Calculated properties

Within DLPNO-CCSD(T)/CBS//B3LYP-D4 plus ωB97M-V/SMD solvation, H₂O + Si(OH)₃(SbH₂) → Si(OH)₄ + SbH₃ (in water) (1 M undissociated species in pure water, implicit solvent only) (remark: checked against only a few measurements) is found to have a ΔG_rxn at 25 °C of -93.6 kJ mol⁻¹.
An O atom (in C11H19O2Ti; bonded to C and Ti) of the adsorbed product of the step O-Ti(C5Me5)(OMe)2* + H2O → O-Ti(C5Me5)(OH)(OMe)* + MeOH (earlier: Ti(C5Me5)(OMe)3 binds at O-H and loses OMe as MeOH) on hydroxylated (001) surface of anatase TiO₂ with 4.7 terminal OH groups per nm² (surface coverage 0.78 nm⁻²) was studied in r2SCAN ΔSCF on r2SCAN+rVV10 geometries (remark: its lab check passed, but had no case like this; the real surface's full reconstruction is left out; the product may have lower forms), where its O 1s core ionization energy (relative to the vacuum level of the surface with no adsorbate, calibrated using one experimental peak) equals 536.93 eV, its XPS chemical shift of O 1s from the substrate component equals 1.28 eV, its O 1s XPS shift due to initial-state effects, measured from the substrate's own peak equals 0.36 eV and its O 1s final-state shift vs. the substrate line equals 0.92 eV.